DFT results

ordered SrTe1.5Se1.5 in Cm; HSE06+BSE; median energy of optical transitions: 3.580 eV
CuSiY in P-6m2; r²SCAN; unit-cell edge length a: 4.009 Å; unit cell dimension c: 4.060 Å
Co2Pt2Cu in Imm2, (010) surface, 7.2 Å film; GAM; magnetization M: 0.89 μB per atom
Cu2HfP2 in C2/m; AM05; electronic density of states near the Fermi level (within about 0.4 eV): 0.157 states/eV per atom
AlIrPdZr in F-43m, (110) facet, thickness t = 9.0 Å; PBEsol; γ_surf: 1.67 J/m2
AuSbSn in F-43m, bismuth substituting for antimony, 1 of 8 replaced; r²SCAN; electronic density of states near the Fermi level (within about 0.4 eV): 0.362 states/eV per atom
Ag2Cr2S6Sb in C2/m, (010) facet, thickness t = 10.7 Å; HISS; E_vac − E_CBM: 4.37 eV
CsSe2Tl in I4/mcm; PBEsol; bulk modulus: 19 GPa
FeIr2Rh in I4/mmm, (100) facet, thickness t = 7.6 Å; LDA (remark: doubtful: it includes the strain energy of another functional's geometry); γ_surf: 3.49 J/m2
RbKSc2S4 in P-6m2; r²SCAN; unit-cell edge length a: 3.834 Å; unit cell dimension c: 14.86 Å
AcNaTe2 in R-3m; PET-MAD-S 1.6 (machine-learned potential); average volume per atom: 36.2 Å³/atom
Co2NiPt12 in I4/m; EAM (force field); elastic stiffness constant C44: 99.60 GPa; highest Γ-point phonon frequency of the simulation cell: 203.7 cm⁻¹; energy of mixing ΔE_mix (reference states: Pt4Ni and Pt4Co, both in space group I4/m): -0.015 meV atom⁻¹; Poisson's ratio from the Hill-averaged bulk and shear moduli: 0.377; longitudinal sound velocity vl (polycrystalline): 4.427 km/s; transverse acoustic velocity vT in polycrystalline form: 1.968 km/s
Hf2S8TaZr in C2/m, atomically thin sheet, thickness of 2 layers; r2SCAN+D3(BJ); electronic density of states near the Fermi level (within about 0.2 eV): 0.386 states/eV per atom
BaCu2O2 in I41/amd; rSCAN (remark: doubtful: it includes the strain energy of another functional's geometry); heat of formation: -1.52 eV atom⁻¹
Se2Y3 in R-3c, (11-20) facet, thickness t = 13.7 Å; HSEsol; electronic density of states near the Fermi level (within about 0.2 eV): 0.573 states/eV per atom
As4Ga4InSb in Imm2, (100) facet, thickness t = 8.3 Å; PBEsol; calculated lowest direct bandgap: 0.676 eV